Simulation summary

| Crystal | Case | Method | Remark | E_th (thermochemical, 0 K) [eV] |
|---|---|---|---|---|
| gas-phase dissociative electron attachment e⁻ + Ge(CH2tBu)Cl3 → GeCl3⁻ + CH2tBu | - | PBE0-D3(BJ)//ωB97X-D3(BJ) | not checked against measurements | -0.58 |
| the gas-phase dissociative ionization e⁻ + Rh(C2H4)(CO) → Rh(CO) + C2H4⁺ + 2 e⁻ | - | r²SCAN-D4//ωB97X-D3(BJ) | not checked against measurements | 11.79 |
| process TaCl(g) + e⁻ → Ta⁺(g) + Cl(g) + 2e⁻ | - | PBE0-D3(BJ)//ωB97X-D3(BJ) | not checked against measurements; includes a large, rough spin-orbit shift; a ground state's spin is unsure; an atom's spin-orbit lowering may be too small | 11.72 |
| gas-phase dissociative electron attachment e⁻ + BBr3(NCMe) → BBr2(NCMe) + Br⁻ | NCMe: acetonitrile | ωB97M-V//ωB97X-D3(BJ) | not checked against measurements | -0.34 |